First-principles data

[DFT-HSE06] Li4CrN3 (space group Cmce): computed VBM–CBM gap = 1.96 eV
[DFT-r2SCAN] Mg3Rh (space group P4/mmm): crystallographic density D_x = 3.99 g/cc, energy relative to the most stable decomposition products = 32 meV/atom, cohesion energy = 2.95 eV atom⁻¹, total DOS at the Fermi energy = 0.33 per eV per atom
[DFT-r2SCAN] CuFeSeS (space group Cmm2): max. atomic moment = 3.22 μB, magnetization = 0.00 T
[DFT-r2SCAN] YbAuSi (space group P63/mmc): max. atomic moment = 0.32 μB, magnetization = 0.09 T, unsigned degree of spin polarisation at E_F = 75 %, energy by which FM order is favored over the best competing order = 1.7 meV per magnetic atom